Within SOGGA, Sn_Ir in IrBa₂O₄ (I4/mmm, No. 139) (sublattice concentration 1/5) (remark: doubtful: it includes the strain energy of another functional's geometry) is found to have an energy of substitution of -3.4 eV.